First-principles data

Zr₂AgIn (space group #47) was studied in HISS (remark: without LO-TO splitting), where its highest-frequency Γ mode without LO–TO splitting equals 222 1/cm.
Within HSE06+D3(BJ), Hf2TiSe3S3 (space group P1) is found to have a mean atomic volume of 21.2 Å³/atom.
AuSeCl (space group #2) was studied in optPBE-vdW, where its lowest ω_opt(Γ) (< 0 if imaginary) equals 45.87 1/cm.
Mg₃CdIn₂Bi₂ (space group #69) was studied in r²SCAN, where its average distance between Cd and its 12 nearest neighbours equals 3.308 Å.